First-principles data

* MoRuCo4 (space group F-43m): rMS-RPBEl DOS within ~0.2 eV of EF 1.028 states/eV per atom, spin polarization ratio near the Fermi energy -44.68 %, largest local magnetic moment (spin contribution) 1.755 μB